{"formula": "NiIr", "sg": "C2/m", "xc": "r2SCAN", "C11 [GPa]": 560, "C12 [GPa]": 168, "C13 [GPa]": 167, "C22 [GPa]": 514, "C23 [GPa]": 228, "C33 [GPa]": 476}
{"formula": "CaAgSi2", "sg": "Cmcm", "xc": "r2SCAN", "bare intraband plasma frequency ħω_p [eV]": 4.20, "unscreened plasma energy (minimum over polarisation directions) [eV]": 3.16, "lowest bulk plasmon energy [eV]": 14.57, "solar absorptivity of the opaque material [%]": 46, "daylight transmittance of a 10 nm film [%]": 36, "energy width ΔE of the hyperbolic window [eV]": 0.00}